Calculated properties

According to r²SCAN+rVV10, a surface O atom (bonded to Ga, and to Si of the adsorbate; 0.5 Å below the adsorbate-free surface's top heavy atom) beside reacted Si2Cl6 (split into Cl5Si2 (on O and Zn) and Cl (on Ga)) on bare a-InGaZnO4 (adsorption density 0.86 nm⁻²) (remark: one small patch, and a learned potential made the glass; other products may be lower) has an O–Ga bond length of 1.80 Å and an interatomic distance of the O-Si bond (substrate to adsorbate) of 1.58 Å.